Simulation summary

- CuHg2BSe4 (space group I-4), interstitial Al: the study of a defect (r2SCAN, against HSE06's band edges) E_form (mid-gap Fermi level, growth conditions favoring the defect) 2.09 eV, energy to form the interstitial from its elemental reservoir at a mid-gap Fermi level -0.18 eV
- Ga7AlAs8 (space group F-43m), Sn on As's site: the study of a defect (r2SCAN, against HSE06's band edges) E_form (mid-gap Fermi level, growth conditions favoring the defect) 0.85 eV, formation energy of the defect on its preferred site (Fermi level at midgap, most favourable chemical potentials) 0.85 eV
- orthorhombic B (space group Pnnm), copper at a substitutional site: the study of a defect (r2SCAN, against HSE06's band edges) E_form (mid-gap Fermi level, growth conditions favoring the defect) 2.40 eV
- tetragonal ZrSiO4 (space group I41/amd), oxygen self-interstitial: the study of a defect (r2SCAN, against HSE06's band edges) E_form (mid-gap Fermi level, growth conditions favoring the defect) 3.39 eV, energy to form the interstitial from its elemental reservoir at a mid-gap Fermi level 2.29 eV
- Ga3AlN4 (space group Pm), Fe on Al's site: the study of a defect (r2SCAN, against HSE06's band edges) E_form (mid-gap Fermi level, growth conditions favoring the defect) 1.47 eV
- monoclinic KLaCr2O8 (space group P21/c), phosphorus substitutional on chromium: the study of a defect (r2SCAN, against HSE06's band edges) E_form (mid-gap Fermi level, growth conditions favoring the defect) 1.89 eV
- orthorhombic CdBeTe2 (space group Pna21), sodium substitutional on cadmium: the study of a defect (r2SCAN+rVV10, against HSE06's band edges, with one trapped carrier's self-interaction removed) E_form (mid-gap Fermi level, growth conditions favoring the defect) 0.00 eV
- tetragonal AgCuHgSiSe4 (space group I-4), chromium substitutional on silicon: the study of a defect (r2SCAN, against HSE06's band edges) E_form (mid-gap Fermi level, growth conditions favoring the defect) 0.99 eV
- monoclinic ScSe2 (space group C2/m), zinc in an interstitial position: the study of a defect (r2SCAN, against HSE06's band edges) E_form (mid-gap Fermi level, growth conditions favoring the defect) 1.46 eV, energy to form the interstitial from its elemental reservoir at a mid-gap Fermi level -0.24 eV
- Sb2AsS2 (space group C2/m), interstitial Co: the study of a defect (r2SCAN+rVV10, against HSE06's band edges) E_form (mid-gap Fermi level, growth conditions favoring the defect) 1.87 eV, energy to form the interstitial from its elemental reservoir at a mid-gap Fermi level 0.82 eV
- triclinic ordered Sb2Se2.25S0.75 (space group P-1), palladium substitutional on antimony: the study of a defect (r2SCAN+rVV10, against HSE06's band edges) E_form (mid-gap Fermi level, growth conditions favoring the defect) 0.68 eV
- orthorhombic MgSiAsP (space group I212121), nitrogen in an interstitial position: the study of a defect (r2SCAN, against HSE06's band edges) E_form (mid-gap Fermi level, growth conditions favoring the defect) 2.85 eV, energy to form the interstitial from its elemental reservoir at a mid-gap Fermi level 0.82 eV
- triclinic Zn6VO4(PO4)3 (space group P1), osmium substitutional on vanadium: the study of a defect (r2SCAN, against HSE06's band edges) E_form (mid-gap Fermi level, growth conditions favoring the defect) 1.97 eV
- Mg2CdZn2Te5 (space group I-4m2), Au on Zn's site: the study of a defect (r2SCAN+rVV10, against HSE06's band edges, with one trapped carrier's self-interaction removed) E_form (mid-gap Fermi level, growth conditions favoring the defect) 0.43 eV, formation energy of the defect on its preferred site (Fermi level at midgap, most favourable chemical potentials) 0.43 eV
- monoclinic ordered Sc0.125Ga0.875N (space group Cm), phosphorus in an interstitial position: the study of a defect (r2SCAN, against HSE06's band edges) E_form (mid-gap Fermi level, growth conditions favoring the defect) 5.18 eV, energy to form the interstitial from its elemental reservoir at a mid-gap Fermi level 4.41 eV
- rhombohedral ordered In1.5Al0.5O3 (space group R-3), sulfur in an interstitial position: the study of a defect (r2SCAN, against HSE06's band edges) E_form (mid-gap Fermi level, growth conditions favoring the defect) 3.49 eV, energy to form the interstitial from its elemental reservoir at a mid-gap Fermi level 3.35 eV
- rhombohedral As2Te3, nitrogen in an interstitial position: the study of a defect (r2SCAN+rVV10, against HSE06's band edges) E_form (mid-gap Fermi level, growth conditions favoring the defect) 2.88 eV, energy to form the interstitial from its elemental reservoir at a mid-gap Fermi level 1.85 eV
- ZnTeO4 (space group P2/c), Hg on Zn's site: the study of a defect (r2SCAN, against HSE06's band edges) E_form (mid-gap Fermi level, growth conditions favoring the defect) 1.03 eV
- triclinic ordered In0.5Ga1.5O3 (space group P-1), vacant gallium site: the study of a defect (r2SCAN, against HSE06's band edges, with one trapped carrier's self-interaction removed) E_form (mid-gap Fermi level, growth conditions favoring the defect) 5.75 eV
- tetragonal CuHg2AlSe4 (space group I-4), copper self-interstitial: the study of a defect (r2SCAN, against HSE06's band edges) E_form (mid-gap Fermi level, growth conditions favoring the defect) 0.56 eV, energy to form the interstitial from its elemental reservoir at a mid-gap Fermi level 0.56 eV
- tetragonal AgHg2AlS4 (space group I-42m), vanadium substitutional on aluminum: the study of a defect (r2SCAN, against HSE06's band edges) E_form (mid-gap Fermi level, growth conditions favoring the defect) 0.27 eV
- monoclinic Mg5ZnO6 (space group C2/m), neon in an interstitial position: the study of a defect (r2SCAN, against HSE06's band edges) E_form (mid-gap Fermi level, growth conditions favoring the defect) 6.53 eV, energy to form the interstitial from its elemental reservoir at a mid-gap Fermi level 6.53 eV
- monoclinic Ba2Cu2S3 (space group C2/m), lithium in an interstitial position: the study of a defect (r2SCAN+rVV10, against HSE06's band edges) E_form (mid-gap Fermi level, growth conditions favoring the defect) 1.31 eV, energy to form the interstitial from its elemental reservoir at a mid-gap Fermi level -0.55 eV
- orthorhombic BaCaSi (space group Pnma), antimony in an interstitial position: the study of a defect (r2SCAN, against HSE06's band edges) E_form (mid-gap Fermi level, growth conditions favoring the defect) 2.25 eV, energy to form the interstitial from its elemental reservoir at a mid-gap Fermi level -0.45 eV